Task: estimate the transition-state theory on r2SCAN+rVV10 result for the reaction O-H* + MoCl5 → O-MoCl4* + HCl at a full inhibitor layer of 2,2,6,6-tetramethyl-3,5-heptanedione (enol) (bound by Hthd + OH* → C11H19O2* + H2O; 1.4 per nm²) on amorphous SiO2 surface with an OH density of 4.1 nm⁻² (1.45 nm² cell, gas at 10 Pa) (remark: not checked against measurements; one patch of a glass that a learned potential made; the reference layer relaxed to a lower form; the slab has a lower form; with estimated vibrations).
Answer: Arrhenius activation energy of the reaction from the adsorbed state at 400 °C 0.94 eV, log10 of the frequency factor for reaction of the adsorbed molecule in s⁻¹ at 400 °C 11.1, base-10 logarithm of the unimolecular rate constant from the adsorbed state in s⁻¹ at 400 °C 4.1, log kb (base 10, backward reaction, s⁻¹) at 400 °C 10.4 and base-10 logarithm of the reactive sticking coefficient, 400 °C -8.6